Calculated properties

Calculations on AgCu2Sn (Pmm2) with DFT (PBEsol) yield a formation energy of 0.03 eV per atom.

As measured, bulk CdO3Sn (ilmenite, R-3) has a band gap of 3.07 eV. Calculations on the (11-20) ilmenite CdO3Sn surface (5.5-Å-thick slab) with DFT (PBE) yield a theoretical direct band gap of 1.415 eV.

Calculations on neutral Ti on the Mg site in a sheet of MgO3Ti (30 atoms/cell) with DFT-LDA (remark: doubtful) yield an electron work function of 2.80 eV.

In experiments on SeZn (F-43m), the ionisation energy is 6.82 eV (vacuum-cleaved surface). With HSE06@PBE, we obtain for the (10-10) 4H-SeZn surface (10.3-Å-thick slab) an IP of 6.24 eV.